HCO(ads) on Ir(111) (1.9 CH3C5H4/nm² preadsorbed) (1.61 nm² cell) was studied in rev-vdW-DF2, where its minimum adsorbate–surface C–Ir distance equals 1.94 angstrom, its minimum adsorbate–surface O–Ir distance equals 2.21 angstrom, its adsorbate C–H bond length equals 1.11 angstrom and its adsorbate C–O bond length equals 1.27 angstrom.